Simulation summary

With DFT-r2SCAN, we obtain for VNi5Cu2 (I4/mmm) (-1.2% biaxial strain in the (001) plane) a unit cell dimension a of 3.514 Å, a length of lattice vector c of 14.02 Å, a density of 9.045 g/cm³, a nearest-neighbor distance averaged over all atoms of 2.462 Å, a shortest Ni–neighbor distance in the first coordination shell of 2.454 Å and a distance from nickel to the furthest atom in its first coordination sphere of 2.527 Å.
With PBEsol+DMFT, we obtain for Pd2PtNi5 (Cmmm) a max. long-lived d moment (PM state) of 0.506 μB, a largest equal-time local magnetic moment of any d shell of 1.057 μB and an effective mass enhancement of 2.397.